## Rh3Pt intermetallic [I4/mmm]
DFT (LDA) results
volume: 13.6 Å³/atom

## ScZrTaO6 [P42nm], -2.4% biaxial strain in the (001) plane
DFT-r2SCAN results
volume: 11.8 Å³/atom

## Pb3Ge5 (lead germanide) [Amm2]
DFT-HSE06 results
volume: 29.4 Å³/atom

## NiAu5Pd2 intermetallic [C222]
PET-OMat-S (machine-learned potential) results
volume: 16.4 Å³/atom

## CdAl4P4Te [R3m], -1% axial strain in the [11-20] direction
DFT-PBEsol results
volume: 22.5 Å³/atom

## LaAlF6 (lanthanum aluminum fluoride) [Fm-3m]
DFT-r2SCAN results
volume: 17.7 Å³/atom

## HfTi2Ag2NiAl3 [Amm2]
DFT-HSE06 results
volume: 16.3 Å³/atom

## BaCaPH [P63mc]
PET-OMat-S+D3(BJ) (machine-learned potential) results
volume: 26.0 Å³/atom

## AgInCl4 (silver indium chloride) [I-4], 1.5 GPa
DFT-r2SCAN results
volume: 26.9 Å³/atom

## ordered Ti2Ge0.5Si0.5C [P-6m2]
PET-OMat-S (machine-learned potential) results
volume: 13.2 Å³/atom

## zinc-blende GaSb [F-43m]
PET-MAD-S 1.6+D3(BJ) (machine-learned potential) results
volume: 28.4 Å³/atom

## Nb2Mo intermetallic [P4/mmm]
DFT-HSE06 results
volume: 16.9 Å³/atom